DFT results

MACE-MPA-0 (machine-learned potential) predicts that CoNiSi4 (R-3m) (+2% uniaxial strain along [11-20]) has an energy relative to the unstrained cell of 2.934 meV/atom and a uniaxial stress, positive in tension of 3.546 GPa.

SevenNet-l3i5 (machine-learned potential) predicts that rhombohedral InGaZnO4 (R3m) (+2.4% biaxial strain in the (0001) plane) has an energy relative to the unstrained cell of 9.632 meV/atom and a mean in-plane stress, positive in tension of 5.018 GPa.

rigid-ion Morse (force field) predicts that theta-Al2O3 (C2/m) (-1.6% biaxial strain in the (001) plane) has an energy relative to the unstrained cell of 4.201 meV/atom and a mean in-plane stress, positive in tension of -4.428 GPa.

GFN1-xTB (tight binding) gives Al4PAs3 (Pmm2) (+2% biaxial strain in the (001) plane) an energy relative to the unstrained cell of 4.256 meV/atom and a mean in-plane stress, positive in tension of 1.533 GPa.

PBE predicts that tetragonal LiSbSe2 (I41/amd) (-0.75% biaxial strain in the (100) plane) has an energy relative to the unstrained cell of 0.924 meV/atom and a mean in-plane stress, positive in tension of -0.826 GPa.

r2SCAN gives tetragonal CdMg4O5 (I-4m2) (-0.8% biaxial strain in the (001) plane) an energy relative to the unstrained cell of 0.500 meV/atom and a mean in-plane stress, positive in tension of -0.730 GPa.

MACE-MPA-0 (machine-learned potential) gives cubic K2ReBr6 (Fm-3m) (+2% biaxial strain in the (111) plane, other dimensions held) (remark: not the ground state) an energy relative to the unstrained cell of 1.949 meV/atom and a mean in-plane stress, positive in tension of 0.440 GPa.

rigid-ion Morse (force field) predicts that trigonal SiO2 (P3121) (+1.2% biaxial strain in the (0001) plane) has an energy relative to the unstrained cell of 1.032 meV/atom and a mean in-plane stress, positive in tension of 1.050 GPa.

PBE predicts that K2NiF4-type Sr2HfO4 (+1% uniaxial strain along [100]) has an energy relative to the unstrained cell of 1.001 meV/atom and a uniaxial stress, positive in tension of 2.214 GPa.

CHGNet 0.3.0 (machine-learned potential) gives orthorhombic NiVAs2 (Pmn21) (+0.8% uniaxial strain along [100]) (remark: doubtful: it relaxed to a cell whose proportions differ from the given one's by over 8%) an energy relative to the unstrained cell of -0.108 meV/atom and a uniaxial stress, positive in tension of -0.015 GPa.

rigid-ion Morse (force field) predicts that 2H-ScCuO2 (P63/mmc) (-2.4% biaxial strain in the (10-10) plane) has an energy relative to the unstrained cell of -3.216 meV/atom and a mean in-plane stress, positive in tension of -0.796 GPa.

r2SCAN predicts that trigonal Sc2AlN3 (P-3m1) (+0.8% uniaxial strain along [0001]) has an energy relative to the unstrained cell of 0.899 meV/atom and a uniaxial stress, positive in tension of 3.803 GPa.